DFT results

formula & space group & method & calculated least direct gap [eV] & calculated band gap with spin-orbit coupling [eV] & calculated least direct gap with spin-orbit coupling [eV] \\
\hline
ordered Mg0.25Hg0.5Cd0.25S & I-42m, #121 & HSE06 & 1.73 & 1.72 & 1.72 \\